r2SCAN+rVV10 run on AlSb (No. 216), Ta at the Al position (Ta_{Al}) (remark: the spin is unsure) finished: local magnetic moment on the Ta atom in charge state 0, within its PAW sphere = 1.24 μ_B, local magnetic moment on the Ta atom in charge state -1, within its PAW sphere = 1.51 μ_B, local magnetic moment on the Ta atom in charge state -2, within its PAW sphere = 1.02 μ_B
r2SCAN run on alpha-Si3N4 (No. 159), Ta at the Si position (Ta_{Si}), 6c site, 4-fold coordinated by nitrogen, average site–N distance 1.74 Å (remark: the spin is unsure) finished: local magnetic moment on the Ta atom in charge state -1, within its PAW sphere = 1.17 μ_B, local magnetic moment on the Ta atom in charge state -4, within its PAW sphere = 0.49 μ_B
r2SCAN+rVV10 run on ZnTe (F-43m), Ta on Zn's site (remark: the spin is unsure) finished: local magnetic moment on the Ta atom in charge state 0, within its PAW sphere = 1.66 μ_B, local magnetic moment on the Ta atom in charge state -1, within its PAW sphere = 1.21 μ_B
r2SCAN run on ceria (CeO2) (Fm-3m), interstitial Ta (remark: the spin is unsure; a lower state may be missing; this charge state isn't settled) finished: local magnetic moment on the Ta atom in charge state +3, within its PAW sphere = 0.69 μ_B
r2SCAN run on zinc-blende CdS, Ta at an interstitial site (Ta_{i}) (remark: the spin is unsure; a lower state may be missing) finished: local magnetic moment on the Ta atom in charge state +1, within its PAW sphere = 1.20 μ_B